With RPBE on r2SCAN geometries, we obtain for an Y atom dissolved interstitially in amorphous TaC (relaxed from the largest voids, mean over sites) (remark: the same calculation in r2SCAN missed its lab check; a learned potential made the glass; an estimate, as the glass settled further at some sites; the glass settled further at some sites; other atoms move most in some hops; single hops understate the barrier to diffusion) a solution energy at the transition state of the lowest-barrier hop (bulk Y reference) of 1.47 eV.
With RPBE on r2SCAN geometries, we obtain for an In atom dissolved interstitially in amorphous Ru46W28N26 (relaxed from the largest voids, mean over sites) (remark: the same calculation in r2SCAN missed its lab check; a learned potential made the glass; other atoms move most in some hops; an estimate, as the glass settled further at some sites; single hops understate the barrier to diffusion) a solution energy at the transition state of the lowest-barrier hop (bulk In reference) of 3.05 eV.
With RPBE on r2SCAN geometries, we obtain for an Ga atom dissolved interstitially in amorphous Ru72B28 (relaxed from the largest voids, mean over sites) (remark: not checked against measurements; a learned potential made the glass; other atoms move most in some hops) a solution energy at the transition state of the lowest-barrier hop (bulk Ga reference) of 1.73 eV.
Calculations on an extra K atom in amorphous Ru70Ta30 (relaxed from the largest voids, mean over sites) with r2SCAN (remark: not checked against measurements; a learned potential made the glass; other atoms move most in some hops) yield a solution energy at the transition state of the lowest-barrier hop (bulk K reference) of 6.98 eV.